Calculated properties

At the LAK on r2SCAN geometries level, an O atom (bonded to 1 In and 2 Ga; 2.89 Å from the defect) at interstitial H (charge +1; as a hydroxyl; nearest metals In at 2.7 Å, Ga at 2.7 Å, In at 2.7 Å, Ga at 2.8 Å and In at 2.9 Å) in amorphous InGaO_x (In/Ga = 1/1) (remark: such values missed their lab check; a learned potential made the glass; includes a lasting rearrangement of the glass) shows a quadrupole coupling C_Q of ¹⁷O of 2.90 MHz. At the HSE06 on r2SCAN geometries level, an O atom (bonded to 1 In and 2 Ga; 3.61 Å from the defect) at interstitial H (charge -1; as a hydroxyl; nearest metals Ga at 2.4 Å, In at 2.8 Å, In at 2.8 Å, Ga at 2.9 Å and Zn at 2.9 Å) in reduced-density amorphous InGaZnO$_{4}$ (ρ = 5.53 g cm⁻³) (remark: such values missed their lab check; a learned potential made the glass; it may ionize in a larger cell; metals trap two of the electrons, and in HSE06 such forms are almost never as stable as charge +1; includes a lasting rearrangement of the glass; the sign means little, as η is near 1) shows a quadrupole coupling C_Q of ¹⁷O of -5.11 MHz.